Within SevenNet-0 (machine-learned potential), ordered In0.5Al0.5N [Pm, No. 6] is found to have a mean atomic volume of 13.2 Å³/atom.
Within LDA, ordered InSe0.5S0.5 [P-3m1, No. 164] is found to have a mean atomic volume of 27.0 Å³/atom.
Within PET-OMat-S (machine-learned potential), Ag5W3 [Im-3m, No. 229] is found to have a mean atomic volume of 17.0 Å³/atom.
Within PBE, ordered Hf0.5Zr0.5O2 [I4_1/a, No. 88] is found to have a mean atomic volume of 11.4 Å³/atom.